First-principles data

Crystal; Case; Method; Remark; Molecular ΔE_ads (negative for binding) [eV]
amorphous MoO3 with 4.1 OH per nm² (a model of molybdenum's native oxide); "tetrakis(dimethylamido)hafnium adsorbed on a full inhibitor layer of butylphosphonic acid (bound by BuPO3H2 + OH* → PC4H10O3* + H2O; 3.4 per nm²), 1.46 nm² cell"; r2SCAN+rVV10; "not checked against measurements; includes a rearrangement of the surface; its electronic state is in doubt; one patch of a glass that a learned potential made"; -1.40
non-crystalline SiO2 with 4.1 surface OH groups per square nanometer; "dicarbonyl(cyclopentadienyl)cobalt adsorbed on a full inhibitor layer of bis(dimethylamino)dimethylsilane (bound by SiMe2(NMe2)2 + H* → SiC4H12N* + C2H7N; 2.1 per nm²), 1.45 nm² supercell"; HSE06-D3(BJ)//r2SCAN+rVV10; "not checked against measurements; one patch of a glass that a learned potential made; the slab has a lower form"; -0.66
bare Mo(110); "H2O adsorbed on a full inhibitor layer of pyridine (bound by pyridine → C5H4N* + ½ H2; 4.6 per nm²), 1.54 nm² cell"; RPBE//r2SCAN+rVV10; r2SCAN+rVV10 missed its lab check on layers' densities and losses; 0.11
bare TiN(100); "TiBr4 adsorbed on a full inhibitor layer of aniline (bound by aniline → C6H6N* + ½ H2; 4.5 per nm²), less one molecule per cell,, 1.78 nm² cell"; rev-vdW-DF2//r2SCAN+rVV10; not checked against measurements; -0.54
amorphous HfO2 with 6.7 OH per nm²; "tetraisopropoxohafnium adsorbed on a full inhibitor layer of aniline (bound by aniline + OH* → C6H6N* + H2O; 4.2 per nm²), 1.19 nm² cell"; optB88-vdW//r2SCAN+rVV10; "not checked against measurements; crowded by its periodic images; one patch of a glass that a learned potential made"; -1.39
clean (111) surface of platinum; "H2O adsorbed on a full inhibitor layer of ethanol (bound by EtOH → C2H5O* + ½ H2; 4.2 per nm²), 1.67 nm² supercell"; rev-vdW-DF2//r2SCAN+rVV10; r2SCAN+rVV10 missed its lab check on layers' densities and losses; -0.62
hydroxylated monoclinic ZrO2(-111), with 4.5 bridging OH per nm², carrying the product of O-H* + Mo(NMe2)4 → O-Mo(NMe2)3* + HNMe2; H2 adsorbed, 1.33 nm² cell; r2SCAN+rVV10; "not checked against measurements; a bond of the adsorbed molecule is much longer than in the gas; includes a rearrangement of the surface; the precursor's own reaction is doubtful"; -0.23
pristine NiAl(110); tetrakis(ethylmethylamido)hafnium adsorbed, 0.92 nm² supercell; rev-vdW-DF2//r2SCAN+rVV10; "not checked against measurements; crowded by its periodic images"; -1.97
wurtzite CoO(0001) with 5.7 bridging OH per nm² (a model of cobalt's native oxide); "tetrakis(dimethylamido)hafnium adsorbed on a full inhibitor layer of 3-hexyne (bound by hexyne + H* → C6H11*; 2.8 per nm²), less one molecule per cell,, 1.40 nm² cell"; r2SCAN+rVV10; "not checked against measurements; it binds more strongly between the inhibitors"; -0.95
bare W(110); "WF6 adsorbed on a full inhibitor layer of acetic acid (bound by AcOH → C2H3O2* + ½ H2; 7.4 per nm²), less one molecule per cell,, 1.48 nm² cell"; optB88-vdW//r2SCAN+rVV10; "not checked against measurements; the adsorbed precursor is ionized, so this holds only at about one per cell"; -1.14
hydroxylated wurtzite ZnO(0001), with 5.6 bridging OH per nm²; "tetrakis(dimethylamido)hafnium adsorbed on a full inhibitor layer of (dimethylamino)trimethylsilane (bound by SiMe3(NMe2) + H* → SiC3H9* + C2H7N; 2.8 per nm²), less one molecule per cell,, 1.44 nm² cell"; rev-vdW-DF2//r2SCAN+rVV10; "not checked against measurements; includes a rearrangement of the surface; the polar slab has an unscreened field"; -1.27
clean (111) surface of copper; "HfCl4 adsorbed on a full inhibitor layer of benzoic acid (bound by PhCOOH → C7H5O2* + ½ H2; 5.4 per nm²), less one molecule per cell,, 1.48 nm² supercell"; r2SCAN+rVV10; not checked against measurements; -0.37